CH$_{2}$C adspecies on the Al termination of Al$_{3}$Ti(110) / rev-vdW-DF2 / shortest bond from adsorbate C to surface Al 1.96 Å / shortest bond from adsorbate C to surface Ti 2.19 Å / C-C bond length within the adsorbate 1.40 Å / C-H bond length within the adsorbate 1.10 Å
CH$_{2}$CCHCCH$_{2}$* on Al-terminated θ-CuAl$_{2}$(001) / rev-vdW-DF2 / shortest bond from adsorbate C to surface Al 1.98 Å / longest C-C bond length within the adsorbate 1.51 Å
cyclo-C(CHCH$_{3}$)CHCHCHCH adsorbed on the Al/Ni-terminated NiAl(110) surface / rev-vdW-DF2 / shortest bond from adsorbate C to surface Al 2.11 Å / shortest bond from adsorbate C to surface Ni 2.12 Å / longest C-C bond length within the adsorbate 1.52 Å
CH$_{3}$NCH$_{2}$ adspecies on the Al termination of RuAl(100) / rev-vdW-DF2 / shortest bond from adsorbate C to surface Al 2.10 Å / shortest bond from adsorbate N to surface Al 1.98 Å / longest C-H bond length within the adsorbate 1.11 Å / longest C-N bond length within the adsorbate 1.51 Å